DFT results

gas-phase dissociation Re(O)Me → ReMe + O by r2SCAN-D4//ωB97X-D3(BJ) (remark: not checked against measurements; includes a large, rough spin-orbit shift) => bond dissociation energy (BDE) at 0 K 6.94 eV
decomposition of adsorbed CHCHC to adsorbed CHC and adsorbed CH on the Ir(111) surface by RPBE//rev-vdW-DF2 => intrinsic activation energy of the surface step, from the adsorbed reactant 1.29 eV
V_O + F near the interface of a-HfO2 on a-InGaZn4O7, within non-crystalline InGaZn4O7, 1.8 Å from interface no. 1 by HISS (remark: one site in one model; shallow levels aren't counted) => equilibrium charge state over the entire bandgap of amorphous InGaZn4O7 1 e
isolated Fe⁰–Hf⁰ atom pair, energies in the center-of-mass system, collision at zero impact parameter, lowest state found by scalar-relativistic CCSD(T) (remark: not checked against measurements; lacks spin-orbit coupling, which matters here) => closest-approach distance at 10 eV 1.400 Å